When Hf2V3W [R-3m, #166] is calculated with r2SCAN, the N(EF) with SOC is 1.39 per eV per atom and the binding energy per atom relative to free atoms (SOC included) is 5.63 eV/atom.
When FeHf3Si3 [C2/m, #12] is calculated with r2SCAN, the N(EF) with SOC is 0.40 per eV per atom and the binding energy per atom relative to free atoms (SOC included) is 6.01 eV/atom.
When Au3Ti2Zn3 [R3m, #160] is calculated with r2SCAN, the N(EF) with SOC is 0.30 per eV per atom.
When TaNbCTe2 [P3m1] is calculated with r2SCAN+rVV10, the N(EF) with SOC is 0.18 per eV per atom.